Calculated properties

| formula | system | theory | transition-state volume per cation [Å^3] | computed band gap (at the transition state) [eV] |
|---|---|---|---|---|
| polar orthorhombic (Pca21) HfO2 with Te on 6.25% of the cation sites | stress-free, one quasi-random Hf30Te2O64 cell, uniform polarization reversal with the polar and spacer layers swapping roles | r2SCAN+rVV10 | 36.02 | 3.94 |